Simulation summary

Q: What does HSE06-D3(BJ)//r2SCAN+rVV10 give for the reaction O-H* + ZrCl4 → O-ZrCl3* + HCl (first ligand exchange) on Si(100)-(2×1), with one OH and one H on each dimer, and every OH on the same side of the row (1.18 nm² cell) (remark: not checked against measurements)?
A: The ΔE<sub>ads</sub> of the pre-reaction complex (negative when bound) is -1.37 eV, the overall reaction energy ΔE (isolated reactants → isolated products) is -0.65 eV, the pre-desorption reaction energy E<sub>rxn</sub> (vs. separated reactants) is -0.80 eV and the desorption energy E<sub>des</sub> of the gaseous product is 0.16 eV.

Task: estimate the rev-vdW-DF2//r2SCAN+rVV10 result for the reaction O-AlMe2* + OH → O-AlMe(OH)* + Me (ligand's substitution by a radical; following O-H* + AlMe3 → O-AlMe2* + CH4; the grafted Al is bonded to one O and one OH of the surface) on low-cristobalite SiO<sub>2</sub>(101) carrying 4.9 single (Q³) SiOH groups per 100 Å² (lateral cell size 1.63 nm²) (remark: not checked against measurements; an electron probably moves on adsorption; the surface has already gained unpaired spins).
Answer: ΔE<sub>ads</sub> of the pre-reaction complex (negative when bound) -2.37 eV